Calculated properties

Task: estimate the TASK result for oxygen vacancy near the a-SiO2/a-InGaZnO4 interface (model 2) (5.7 Å from interface 2 in a-SiO2, coordinated by 2 Si) (remark: one site in one model; a metastable level in HSE06; a lower state of another sort isn't counted; not converged with the cell's size; the same calculation in HSE06 missed its lab check).
Answer: (+2/+1) charge transition level above the a-InGaZnO4 VBM 1.65 eV